Computed values

LDA gives cubic IrPdMg2 (Fm-3m) a density of states within about 0.2 eV of the Fermi energy of 0.328 states/eV per atom and a Fermi-surface average of vF of 7.880 10⁵ m/s.
HSE06 predicts that hexagonal La2PtPdP2 (P-6m2) (+2% isotropic strain within the (0001) plane) has a computed band gap Eg of 0.0 eV.
SG4 gives orthorhombic ordered Hf2Te0.25Se0.25S0.5 (Imm2) a formation energy per atom of -0.9 eV per atom.
r2SCAN predicts that rhombohedral InGa4Al2As7 (R3m) (remark: without LO-TO splitting) has a highest phonon wavenumber at q = 0 (without LO–TO splitting) of 384 cm-1.
PBEsol predicts that tetragonal PbZn4SSe4 (I-4m2) has a formation energy per atom of -0.6 eV per atom.
r²SCAN+rVV10 gives Ge2InSbSe5 (R3m) (remark: doubtful: differences from other cells or methods may come from unequal k-meshes, smearings or other settings) an elastic constant C44 of 12.36 GPa.
HSE06 predicts that In4Al3As2Sb5 (R3m) has a formation energy per atom of -0.3 eV per atom.
r²SCAN+rVV10 gives monoclinic CdSnO3 (C2/m) a lowest zone-center optical phonon frequency (negative if imaginary) of 71.92 cm-1.
BEEF-vdW predicts that orthorhombic V2WGe2Si4 (C222) has a formation energy per atom of -0.2 eV per atom.
r²SCAN+D3(BJ) gives orthorhombic AuF2 (Cmce) (+2% axial strain in the [001] direction) (remark: without LO-TO splitting) a highest phonon wavenumber at q = 0 (without LO–TO splitting) of 492 cm-1.
HSE06 predicts that Cd6Be2Se5Te3 (P3m1) has a V/N of 28 Å3/atom.
PET-OMat-S (machine-learned potential) gives monoclinic ordered Mg0.5Hg0.5MnTe2 (Pm) (remark: not the ground state) an isotropic shear modulus μ (Hill approximation) of 11.82 GPa, a Hill-averaged Young's modulus of 31.95 GPa, a Poisson's ratio (Hill) of 0.351, a longitudinal sound velocity vl (polycrystalline) of 3.151 km/s, an aggregate shear-wave velocity VS of 1.508 km/s and a Debye temperature from elastic constants of 156.2 K.
r²SCAN+rVV10 gives SnHfSi2O8 (C2/m) a hole effective mass mh* harmonically averaged over directions of 1.529 m0.
GW (G0W0 from PBE) gives hexagonal KClF2 (P63/mmc) a computed Eg (direct) of 7.821 eV.
HSE06 predicts that tetragonal Mn2AlSi (I4mm) has a bulk modulus B0 of 190 GPa.
PET-OMat-S (machine-learned potential) predicts that PtNi5 (P-6m2) (+0.75% biaxial strain in the (0001) plane) has a lowest zone-center optical phonon frequency (negative if imaginary) of 51.72 cm-1.